First-principles data

PBEsol gives tau-Ni₂₃B₆ a bulk elastic modulus of 250 GPa.
r2SCAN+rVV10 gives Ag₂SnTe₃ [P-3m1, #164] a bulk elastic modulus of 62 GPa.
r2SCAN+rVV10 gives NiCO₃·5H₂O [P-1, #2] a bulk elastic modulus of 43 GPa.
r²SCAN predicts that InGe2As [I-42d] has a bulk elastic modulus of 56 GPa.
r²SCAN gives Lu₃ZnN [Pm-3m, #221] a bulk elastic modulus of 100 GPa.
r²SCAN predicts that TiCrAs [Pnma] has a bulk elastic modulus of 127 GPa.
r²SCAN gives CoPd₇Se₈ [P-4, #81] a bulk elastic modulus of 101 GPa.
r²SCAN predicts that Li₂AuSiO₄ [C2/c, #15] has a bulk elastic modulus of 92 GPa.
r2SCAN+rVV10 predicts that NaLi₃Sr₂S₄ [P3m1, #156] has a bulk elastic modulus of 45 GPa.
r²SCAN predicts that TcFeRuSi [F-43m, #216] has a bulk elastic modulus of 267 GPa.
r2SCAN+U predicts that LiMn₂O₃ [C2/m, #12] has a bulk elastic modulus of 141 GPa.
r²SCAN predicts that Fe₂ZrO₄ [I-4, #82] has a bulk elastic modulus of 195 GPa.
r²SCAN predicts that Nb₂V₅MnSiB₄ [Imm2, #44] (without spin polarization) has a bulk elastic modulus of 229 GPa.
r2SCAN+U predicts that Cu2NiCl6 [C2/m] has a bulk elastic modulus of 17 GPa.
r²SCAN gives Ba₂Fe₂Zn₂As₃P [P4mm, #99] a bulk elastic modulus of 59 GPa.
r²SCAN predicts that Ba₈In₆O₁₇ [C2/m, #12] has a bulk elastic modulus of 87 GPa.
PBEsol predicts that Li₇Sc₈Cu₈BeGa₆Al [R3m, #160] has a bulk elastic modulus of 86 GPa.
r2SCAN+U gives MgZn2FeSn2O8 [P2221] a bulk elastic modulus of 159 GPa.
r²SCAN predicts that KTlBiF₆ [Cmmm, #65] has a bulk elastic modulus of 66 GPa.
r2SCAN+rVV10 gives T2-MgAl2C2 [P-3m1] a bulk elastic modulus of 145 GPa.
r2SCAN+U gives Ni₅Fe₆TiO₁₆ [P2/m, #10] a bulk elastic modulus of 197 GPa.
r²SCAN predicts that CaI2 [Pbcn] has a bulk elastic modulus of 21 GPa.
r2SCAN+rVV10 predicts that Ca₃Mn₄Bi₄Te [R-3m, #166] has a bulk elastic modulus of 43 GPa.
r2SCAN+rVV10 gives Be₇O₄N₂ [P6₃/mmc, #194] a bulk elastic modulus of 223 GPa.